compound; space group; system; method; remark; result
ordered AlP₀.₇₅As₀.₂₅; P4̄m2, #115; -; r2SCAN; -; electron band mass 0.31 m0
CaHe2TiF6; Fm-3m; -; LDA; -; static εr 6.3
chalcopyrite ZnSiN₂; -; -; evGW0@PBEsol; -; computed electronic band gap 4.75 eV
LuTiNO₂; I2₁2₁2₁, #24; -; HISS; -; "computed Eg^dir 3.386 eV; hole eff. mass (directional harmonic avg.) 0.815 m0; isotropic shear modulus μ (Hill approximation) 108.2 GPa; VRH-averaged elastic modulus E 279.5 GPa; Poisson's ratio from the Hill-averaged bulk and shear moduli 0.292; longitudinal wave speed cL in a polycrystal 6.759 km s⁻¹"
Sn₃Si₅GeC₃; Cm, #8; -1.5% biaxial strain in the (001) plane; HISS+SOC; -; computed electronic band gap 0.70 eV
Ag3AsSe4; P-43m; -; SevenNet-0 (machine-learned potential); -; "longitudinal wave speed cL in a polycrystal 2.971 km s⁻¹; polycrystalline shear wave velocity 0.847 km s⁻¹; Debye temperature from elastic constants 95.73 K"
VWRhPt; Pmmm, #47; +1.5% shear strain between [100] and [001]; PET-OMat-S (machine-learned potential); without LO-TO splitting; highest optical phonon frequency at Γ 229 cm-1
Na2HgCl4; Cmmm; -; PBEsol; -; electron band mass 0.51 m0
Rb2ZnGeSe4; I-42m; -; TM; -; V/N 27.2 A^3/atom
BaPbS₂; Pm, #6; -; PET-OMAD-S (machine-learned potential); without LO-TO splitting; highest optical phonon frequency at Γ 198 cm-1
AgPbInS₃; Cm, #8; -; MS2; doubtful: it includes the strain energy of another functional's geometry; formation energy -0.38 eV per atom
IrPdO₄; Cmmm, #65; +1.5% biaxial strain in the (001) plane; SevenNet-0 (machine-learned potential); -; "strain energy Es 2.893 meV atom⁻¹; average in-plane stress (tensile positive) 2.779 GPa"
V4WOs; Cmmm; -; BEEF-vdW; -; V/N 13.9 A^3/atom
Ag2MgHgF6; R3; on the lattice of Na2MgHgF6; GW (G₀W₀@PBEsol); -; computed Eg^dir 3.637 eV
zinc-blende AlP; F-43m; +3% biaxial strain in the (111) plane; r2SCAN; -; V/N 21.5 A^3/atom
SrRhSn; P4/nmm, #129; +1% uniaxial strain along [110]; r2SCAN; without LO-TO splitting; highest optical phonon frequency at Γ 185 cm-1
BaTeI; Immm, #71; -; rVV10; -; computed Eg^dir 0.819 eV
BaNiO₂; Cmcm, #63; +3.6% shear strain between [001] and [010]; PBEsol; without LO-TO splitting; highest optical phonon frequency at Γ 597 cm-1
Ca2PtO4; Cmmm; -; HSE06; doubtful; hole eff. mass (directional harmonic avg.) 1.697 m0
ScZn₂NiB; P4/mmm, #123; -; HSEsol; -; DOS within ~0.2 eV of EF 0.257 states/eV per atom
TiSn3S6Te2; P3m1; -; rVV10; -; DOS within ~0.4 eV of EF 0.335 states/eV per atom
In₃SbS₃; Cm, #8; -; AM05; -; DOS within ~0.2 eV of EF 0.037 states/eV per atom
SnSb2S2Te2; R3m; -; r2SCAN-L; doubtful: it includes the strain energy of another functional's geometry; formation energy -0.21 eV per atom
BaMgSn; P4/nmm, #129; -; HSE06; -; computed electronic band gap 0.00 eV